First-principles data

formula, symmetry, system, method, remark, result
Sn5Ge3Si2, Cm, -, PET-MAD-S 1.6 (machine-learned potential), -, lowest optical phonon at the zone centre (negative if imaginary) 51.30 cm⁻¹
YSH, P63/mmc, -2% biaxial strain in the (11-20) plane, GLLB-SC, -, calculated smallest direct gap 3.626 eV
Mo4TaNb, Cmmm, +4.5% shear strain between [100] and [001], PET-OMat-S (machine-learned potential), -, lowest optical phonon at the zone centre (negative if imaginary) 150.8 cm⁻¹
GeBi2SeTe3, R3m, -, rVV10, -, lowest optical phonon at the zone centre (negative if imaginary) 32.65 cm⁻¹
Nb5Mo3, P4/mmm, at 6 GPa, HSE, without LO-TO splitting, top optical phonon 270 cm⁻¹
K2Mg3GeP4, C222, -, HSE, -, calculated band gap 1.57 eV
TaRbSe2, P-6m2, -, SCAN+rVV10, -, energy of formation -0.97 eV per atom
Zn2PbSrO2S2, P3m1, -, HSE, -, calculated band gap 3.33 eV
Ta2Ti2N3, I4/mmm, -, GGA-PBEsol, -, volume 11.1 Å³ per atom
Rh2VMg, P4/mmm, -, PET-OMat-S (machine-learned potential), without LO-TO splitting, top optical phonon 295 cm⁻¹
B2CTe, I-42d, -, GGA-PBEsol, -, volume 11.3 Å³ per atom
ZnAsP, Cm, -, vdW-DF3-opt2, -, calculated band gap 0.00 eV
GaCdSbTe, R3m, -, SevenNet-0 (machine-learned potential), -, shear modulus (Hill average) 10.29 GPa; Young's modulus (Hill average) 27.87 GPa; elastic constant C11 43.38 GPa; elastic constant C12 23.55 GPa; elastic constant C13 24.67 GPa; elastic constant C33 58.18 GPa
HgIn4SeTe2, P2/m, at 1 GPa, HSE, -, calculated band gap 0.00 eV
Cd5OSe4, I-4m2, -, SevenNet-l3i5 (machine-learned potential), -, bulk modulus 51 GPa
ZrRhAl2, Cmcm, -, GGA-PBEsol, -, volume 16.6 Å³ per atom